{"compound": "chalcopyrite CuInSe₂", "system": "Ag substituting for Cu (Ag_Cu), 1 in 10", "method": "r2SCAN+D3(BJ)", "remark": "doubtful: it includes the strain energy of another functional's geometry", "substitution energy [eV]": 0.2}
{"compound": "Y₂CrFe", "space_group": "R3m", "system": "Ni substituting for Cr (Ni_Cr), 1 in 7", "method": "HSE06", "substitution energy [eV]": -1.6}
{"compound": "Ti₆GaSi", "space_group": "P6̄m2", "system": "Al substituting for Si (Al_Si), 1 in 6", "method": "LDA", "remark": "doubtful: it includes the strain energy of another functional's geometry", "substitution energy [eV]": 0.9}
{"compound": "InAl₄P₅", "space_group": "Cm", "system": "Si substituting for In (Si_In), 1 in 5", "method": "PBEsol", "substitution energy [eV]": 0.8}